We ran r2SCAN+U on Ba2NbMoO6 (space group Fm-3m) and found that its pressure coefficient of the band gap dE_g/dP is -28.7 meV/GPa, its calculated volumetric deformation potential of the energy gap is 4.78 eV, its calculated hydrostatic deformation potential of the lowest direct gap (dE/d ln V) is 3.76 eV, its log-log slope of magnetic moment versus volume is 0.34 and its bulk modulus B is 166 GPa.